DFT results

DFT-PBEsol predicts that LiAgAl2TeSe3 (Cm) (remark: doubtful) has a static dielectric constant of 8.9.
SCAN gives Ta4WNb (P4/mmm) a mean density of states in a window of roughly ±0.2 eV centred on EF of 1.132 states/eV per atom.
LDA (VWN) predicts that VIrAl2 (P4/mmm) has a mean density of states in a window of roughly ±0.2 eV centred on EF of 0.796 states/eV per atom and an average band velocity magnitude at EF of 3.492 10⁵ m/s.
DFT-r2SCAN gives Mg6Ir2Rh (P-3m1) an atomic volume of 16.3 Å³/atom.